DFT results

According to LAK on r2SCAN geometries, an O atom (bonded to 1 In, 1 Ga and 1 Zn; 3.14 Å from the defect) at an O vacancy (charge +2; the missing O was bonded to 3 In and 1 Ga; nearest metals In at 1.7 Å, Ga at 2.5 Å, In at 2.5 Å, In at 2.6 Å and Zn at 3.0 Å) in low-density a-InGaZnO4 (ρ = 5.53 g/cm³) (remark: such values missed their lab check; a learned potential made the glass; includes a lasting rearrangement of the glass) has a quadrupole coupling C_Q of ¹⁷O of -4.77 MHz.